DFT results

DFT (PBEsol) predicts that the band of the symmetric Hf-Cl stretch of Cl bonded to Hf (one mode per cell) at the reacting site after the step Si-H* + HfCl4 → Si-HfCl3* + HCl on Si(110), with one H on each top Si atom (1.3 nm² cell) (remark: the product may have lower forms) has a harmonic wavenumber of 380 cm-1.